Simulation summary

| crystal | case | theory | remark | binding energy Eb of the hafnium 4f7/2 level with respect to the vacuum level of the surface without adsorbates (calibrated to one measured line) [eV] |
|---|---|---|---|---|
| hydroxylated monoclinic HfO2(001) surface (7.6 bridging OH/nm²) | surface Hf atom (bonded to 6 O, and to N of the adsorbate; 1.0 Å below the adsorbate-free surface's top heavy atom) beside reacted Hf(NMe2)4 (turned into C8H25HfN4 (with H from the slab, on Hf and O)), surface coverage 0.95 nm⁻² | HSE06 ΔSCF on r²SCAN+rVV10 geometries | its lab check passed, but had no case like this; its calibration, in a metal, may not carry over; other products may be lower; less sure for a transition metal in a compound | 21.47 |